formula & case & theory & shortest distance from the molecule's H to the surface's Ti [angstrom] & Δz of the precursor's Zr from the undisturbed layer's top heavy atom, positive above it [angstrom] & total Bader charge of the adsorbed molecule [e] \\
\hline
clean (100)-oriented TiN surface & tetrakis(dimethylamido)zirconium adsorbed on a full inhibitor layer of acetylacetone (enol) (bound by Hacac → C5H7O2* + ½ H2; 3.4 per nm²), less one molecule per cell,, 1.78 nm² surface unit cell & r²SCAN+rVV10 & 2.40 & 1.8 & 0.02 \\